When a sheet of WS2 (+0.8% uniaxial strain in its plane, at right angles to a shortest lattice vector) is calculated with HSE06@PBE, the theoretical bandgap energy is 2.3 eV.
When Ir₄Ti₂ZrHfSi₄ [Pm, no. 6] ([100]–[010] shear strain: +3%) is calculated with PET-MAD-S 1.6 (machine-learned potential), the energy relative to the unstrained structure is 3.953 meV atom⁻¹ and the shear stress σs is 2.836 GPa.
When CsCl-type AlRu is calculated with r²SCAN+rVV10, the electronic density of states near the Fermi level (within about 0.2 eV) is 0.753 states/eV per atom and the mean Fermi speed is 5.845 10⁵ m/s.
When Sc3InAl2N6 [P4mm] (+1.6% biaxial strain in the (001) plane) is calculated with PET-MAD-S 1.6 (machine-learned potential) (remark: without LO-TO splitting), the highest Γ-point phonon frequency is 829 cm⁻¹.
We ran r²SCAN+D3(BJ) on a sheet of InS (+4.5% uniaxial strain along a shortest lattice vector, other dimensions held) and found that its conduction band minimum below the vacuum level is 4.6 eV.
We ran vdW-DF-cx on AgYLiP₂ [Pmmm, no. 47] (+2% axial strain in the [010] direction) and found that its electronic density of states near the Fermi level (within about 0.2 eV) is 0.414 states/eV per atom, its energy relative to the unstrained structure is 1.802 meV atom⁻¹ and its uniaxial tensile stress (negative in compression) is 2.140 GPa.
We ran LDA on Sn3SiGe4 [P-43m] and found that its enthalpy of formation is 0.0 eV per atom.
When cubic TaBiBa₂O₆ (-0.75% axial strain in the [001] direction) is calculated with PET-MAD-S 1.6+D3(BJ) (machine-learned potential), the lowest zone-center optical phonon frequency (negative if imaginary) is -146.9 cm⁻¹.